First-principles data

## (101) surface of α-cristobalite SiO₂ with a single-silanol density of 4.9 nm⁻², C atom (bonded to 3 H and C; one of 6 alike) of intact adsorbed Al(iBu)3, surface concentration Γ = 0.61 nm⁻²
HSE06 ΔSCF on r2SCAN+rVV10 geometries results
remark: not checked against measurements
core-level C 1s binding-energy shift (relative to C bonded to 3 H and C in gaseous Al(iBu)3): -0.51 eV